DFT-r2SCAN predicts that Hf4TiC5 in Immm has a ΔE_f of -1.12 eV per atom.
LAK predicts that CSiO4 in P-6m2 (remark: doubtful: it includes the strain energy of another functional's geometry) has a ΔE_f of -1.77 eV per atom.